Q: What does r2SCAN+D3(BJ) give for RhIr2P3I5Cl (space group Cm)?
A: The Rh–neighbour distance averaged over the 6 closest atoms is 2.546 Å and the Ir–neighbour distance averaged over the 6 closest atoms is 2.528 Å.